Calculated properties

r²SCAN shifted to the HSE06 gap + SOC predicts that BeGa<sub>2</sub>Te<sub>4</sub> in #82 has a theoretical offset of the absorption onset above the band gap of 0.88 eV, a direct optical absorption onset E<sub>onset</sub> at 10 μm⁻¹ of 2.49 eV, a direct-transition absorption coefficient α(589 nm) of 0.68 per μm and an ideal solar cell efficiency for a 0.5 μm thick absorber with direct absorption only of 13.9 %.
r2SCAN predicts that UFeAs in #12 has a mean Bader atomic volume of uranium of 20.6 Å³, a mean Bader atomic volume of iron of 13.2 Å³ and a mean Bader atomic volume of arsenic of 21.3 Å³.
r2SCAN predicts that NiRh<sub>3</sub>Zn<sub>6</sub> in #11 has a cell volume per atom of 13.1 A^3/atom.
r²SCAN + SOC predicts that La2HfSe5 in Pnma has a hole-band spin splitting of 0.00 meV, a valence-band spin-splitting constant of 0.00 eV Å, a spin splitting Δ<sub>CB</sub> of 0.00 meV and a spin-splitting coefficient α for conduction electrons of 0.00 eV Å.
r2SCAN gives LaFeNi<sub>2</sub> in #194 a cell volume per atom of 17.9 A^3/atom.
r2SCAN predicts that NaTl<sub>2</sub>IrF<sub>6</sub> in #225 has a cell volume per atom of 15.4 A^3/atom.
r2SCAN predicts that MgPd<sub>3</sub>Pt<sub>2</sub> in #11 has a cell volume per atom of 15.1 A^3/atom.
r2SCAN gives UCu4Al8 in I4/mmm a D(E<sub>F</sub>) with spin-orbit interaction of 0.29 per eV per atom.
r2SCAN predicts that CaRuSn<sub>2</sub> in #63 has a V<sub>zz</sub>(Ca) of -2.98 ×10²¹ V/m², a η of the EFG at Ca of 0.83, a Ca quadrupolar coupling constant C<sub>Q</sub> (absolute value) of 2.94 MHz, a Ca NQR frequency ν<sub>NQR</sub> (highest line) of 0.583 MHz, a V<sub>zz</sub>(Ru) of -1.95 ×10²¹ V/m² and a η of the EFG at Ru of 0.32.
r2SCAN gives La<sub>6</sub>N<sub>2</sub>Se<sub>3</sub>S in #12 a C46 of 18.3 GPa.
r²SCAN shifted to the HSE06 gap predicts that Sr<sub>3</sub>CdIrO<sub>6</sub> in #167 has a direct optical absorption onset E<sub>onset</sub> at 10 μm⁻¹ of 1.48 eV and an ideal solar cell efficiency for a 0.5 μm thick absorber with direct absorption only of 19.6 %.
r2SCAN predicts that Mg2Ir2Ge in P4/mbm has a D(E<sub>F</sub>) with spin-orbit interaction of 0.55 per eV per atom.
r2SCAN predicts that ScMgGa2 in Cmcm has a V<sub>zz</sub>(Sc) of 3.34 ×10²¹ V/m², a η of the EFG at Sc of 0.82, a Sc quadrupolar coupling constant C<sub>Q</sub> (absolute value) of 17.8 MHz, a Sc NQR frequency ν<sub>NQR</sub> (highest line) of 3.53 MHz, a V<sub>zz</sub>(Mg) of -1.05 ×10²¹ V/m² and a η of the EFG at Mg of 0.00.
r2SCAN gives La5PdCu2 in I4/mcm a number of 5d electrons per lanthanum atom in filled states of 2.3, a mean energy of the filled lanthanum 5d states measured from the Fermi level of -1.47 eV, a number of 4f electrons per lanthanum atom in filled states of 0.1, a mean energy of the filled lanthanum 4f states measured from the Fermi level of -1.37 eV, a number of 4d electrons per palladium atom in filled states of 9.2 and a mean energy of the filled palladium 4d states measured from the Fermi level of -3.33 eV.
r2SCAN predicts that Ag2In in Cmcm has a mean Bader atomic volume of silver of 18.7 Å³ and a mean Bader atomic volume of indium of 19.4 Å³.
r²SCAN+U predicts that MnOsSb<sub>2</sub>O<sub>6</sub> in #14 has an effective mass of holes at 22° to the bc-plane normal of 1.1 m_0, a hole effective mass along a direction 3° from [10−1] of 1.9 m_0 and a m<sub>h</sub>* along b of 3.5 m_0.